Crystal, Symmetry, Case, Functional, Remark, Result
B2 CuPd, -, -, GGA-PBEsol, -, average Fermi velocity 3.726 10⁵ m/s; direction-averaged ωp 5.942 eV; direction-averaged ρλ 8.715 10⁻¹⁶ Ω m²
cubic CuTi, "Pm-3m, No. 221", at the lattice parameters of CuZr, revPBE, -, average Fermi velocity 2.937 10⁵ m/s; max. atomic spin moment ms 0.585 Bohr magnetons
orthorhombic ordered TiSe0.5S0.5, "Imm2, No. 44", -, DFT-LDA, -, average Fermi velocity 2.323 10⁵ m/s
trigonal Al2Ni, "P-3m1, No. 164", "ε_[0001] = -2.4%, uniaxial", optB88-vdW, doubtful, average Fermi velocity 6.006 10⁵ m/s
ZrN, P63/mmc, +0.8% biaxial strain in the (0001) plane, r²SCAN, doubtful, average Fermi velocity 4.641 10⁵ m/s
cubic Mg3P, "Pm-3m, No. 221", -, DFT-LDA, doubtful, average Fermi velocity 8.728 10⁵ m/s
cubic gold, "Im-3m, No. 229", -, GGA-PBE, -, average Fermi velocity 13.75 10⁵ m/s; C11 131.8 GPa; C12 141.4 GPa; C44 55.21 GPa
L11 CuPt, "R-3m, No. 166", at the lattice parameters of NiPt, GGA-PBE, -, average Fermi velocity 7.821 10⁵ m/s
tetragonal cesium triiodide, "I4/mmm, No. 139", -, vdW-DF, -, average Fermi velocity 2.495 10⁵ m/s
trigonal Ag2AlPd, "P3m1, No. 156", pressure: 2.5 GPa, r²SCAN, doubtful, average Fermi velocity 9.200 10⁵ m/s
AuSbSe2, C2/m, -, RPBE+D3, doubtful, average Fermi velocity 8.682 10⁵ m/s
cubic In3La, "Pm-3m, No. 221", -, WC, doubtful, average Fermi velocity 5.826 10⁵ m/s
trigonal Co2IrRh, "P3m1, No. 156", -, GGA-PBE, -, average Fermi velocity 3.515 10⁵ m/s; spin polarisation near the Fermi level 3.36 %; max. atomic spin moment ms 1.733 Bohr magnetons
orthorhombic Ag2InSn, "Cmmm, No. 65", "+2% biaxial strain parallel to (010), zero out-of-plane strain", GGA-PBE, -, average Fermi velocity 10.56 10⁵ m/s; E_strained − E_unstrained 2.945 meV atom⁻¹; mean biaxial stress (tension positive) 2.478 GPa
moncheite (platinum ditelluride), -, (10-10) plane strained biaxially by +1%, r2SCAN+rVV10, doubtful, average Fermi velocity 5.392 10⁵ m/s
L11 CuNi, "R-3m, No. 166", -, DFT-LDA, -, average Fermi velocity 3.687 10⁵ m/s
SiGa, Pm-3m, -, PW91, -, average Fermi velocity 14.77 10⁵ m/s
hexagonal N2VZr, "P-6m2, No. 187", -, revPBE, doubtful, average Fermi velocity 3.078 10⁵ m/s
NaCa, P4/mmm, -, GGA-PBEsol, doubtful, average Fermi velocity 5.533 10⁵ m/s
trigonal ordered MnS0.5Se0.5, "P3m1, No. 156", -, PW91, not the ground state, average Fermi velocity 1.532 10⁵ m/s; max. atomic spin moment ms 4.265 Bohr magnetons
ZrCrN2, P-6m2, -, SCAN, -, average Fermi velocity 1.742 10⁵ m/s
tetragonal Ag2CuSn, "I-4m2, No. 119", -, GGA-PBEsol, doubtful, average Fermi velocity 9.214 10⁵ m/s
tetragonal AlCoCu, "I4mm, No. 107", -, revPBE, -, average Fermi velocity 3.745 10⁵ m/s
γ-CuTi-type AgTi, -, -, r²SCAN, doubtful, average Fermi velocity 4.159 10⁵ m/s